## D019 Ni₃In, -2.4% uniaxial strain along [1-100]
DFT-LDA results
net magnetic moment μ: 0.12 μ_B/atom

## GaAl₂BAs₄ (space group #156)
optB88-vdW results
remark: doubtful: it includes the strain energy of another functional's geometry
formation energy per atom: -0.21 eV/atom

## H6O2ICl (space group R3m), -2% biaxial strain in the (0001) plane
HSE06+D3 results
remark: doubtful: two programs disagree under rVV10
unit cell dimension c: 21.11 angstrom

## Y₄AsP₂Se (space group #10), +1.5% biaxial strain in the (001) plane
r²SCAN results
remark: without LO-TO splitting
highest Γ-point phonon frequency: 298 cm⁻¹

## CuZr₂As₃ (space group #115)
WC results
V/N: 18.0 Å³/atom

## Sc₃Zr (space group #123)
GGA-PBEsol results
second-order elastic constant C13: 51.40 GPa
second-order elastic constant C33: 88.20 GPa
second-order elastic constant C44: 44.43 GPa
Poisson's ratio (Voigt–Reuss–Hill average): 0.291
speed of sound (longitudinal, polycrystalline): 5.073 km/s
transverse elastic wave velocity in the polycrystal: 2.756 km/s

## Hf₂CuAl (space group #38)
GGA-PBEsol results
Poisson's ratio (Voigt–Reuss–Hill average): 0.285
speed of sound (longitudinal, polycrystalline): 4.473 km/s
transverse elastic wave velocity in the polycrystal: 2.454 km/s
Debye temperature derived from elastic moduli: 313.0 K

## Hf₂WCu (space group #123)
HSE results
remark: doubtful: it includes the strain energy of another functional's geometry
formation energy per atom: 0.02 eV/atom

## K2PtS2 (space group Cmc21)
rev-vdW-DF2 results
hole effective mass mh* harmonically averaged over directions: 1.893 m_e

## SrPtGe3 (space group I4mm), +3.6% uniaxial strain along [001], other dimensions held
r²SCAN results
calculated electronic band gap: 0.00 eV
expt.: unstrained SrPtGe3 (BaNiSn3 type, I4mm): band gap 0 eV (a metal, no gap)

## Fe₂Co (space group #164), -3% biaxial strain in the (0001) plane
r²SCAN results
ε⊥ (normal to the (0001) plane): 1.935 %

## WMoPt₂ (space group #47)
r²SCAN results
intrinsic resistivity at 300 K: 25.4 micro-ohm cm

## CdAl4P4Te (space group R3m), -2% uniaxial strain along [11-20]
r²SCAN results
calculated minimum direct energy gap: 1.258 eV

## CuScTe₂ (space group #122)
HSE results
calculated electronic band gap: 1.90 eV

## TiNi₂Si₂ (space group #69)
MACE-MPA-0 (machine-learned potential) results
V/N: 13.1 Å³/atom

## Mn₂FeIn (space group #216)
PET-OMat-S (machine-learned potential) results
remark: not the ground state
formation energy per atom: 0.26 eV/atom

## Ga3B2P5 (space group Imm2), on the lattice of Ga3B2As5
HSE results
calculated electronic band gap: 1.69 eV

## NaLi₂AlF₆ (space group #148)
r²SCAN results
low-frequency dielectric constant: 7.0

## MgZn4Te2Se3 (space group Cm)
rev-vdW-DF2 results
conduction-band effective mass: 0.09 m_e

## Sn₂S (space group #194)
HSE results
remark: without LO-TO splitting
highest Γ-point phonon frequency: 150 cm⁻¹

## LaTiTaO₆ (space group #163), +1% biaxial strain in the (0001) plane, other dimensions held
r²SCAN results
minimum optical phonon frequency ω_min at the Γ point (imaginary modes negative): -32.85 cm⁻¹
mean clamped-ion dielectric constant: 4.543
zero-frequency electronic refractive index (directional average): 2.131
signed birefringence (nε − nω): -0.224

## LiBaN (space group #62)
rSCAN results
calculated electronic band gap: 0.90 eV

## chalcopyrite AgInS2 (space group I-42d)
PBEsol on HSE06 bands+SOC results
directionally averaged electron mobility at 300 K: 487.9 cm²/(V s)
300 K electron mobility parallel to the basal plane: 489.8 cm²/(V s)
mobility of electrons parallel to the c axis at T = 300 K: 484.0 cm²/(V s)
isotropically averaged hole mobility (T = 300 K): 38.73 cm²/(V s)
hole drift mobility μp (⊥ c, T = 300 K): 31.52 cm²/(V s)
hole drift mobility μp (∥ c, T = 300 K): 53.14 cm²/(V s)
expt.: electron mobility 150 cm²/(V s) (chalcopyrite, 4e+15 carriers per cm³, 298 K, n-type, annealed under minimum S or Se pressure), electron mobility 150 cm²/(V s) (single crystal, 4e+15 carriers per cm³, n-type, annealed under minimum S or Se pressure)

## MgPb₄Se₅ (space group #160)
GGA-PBEsol results
remark: without LO-TO splitting
highest Γ-point phonon frequency: 284 cm⁻¹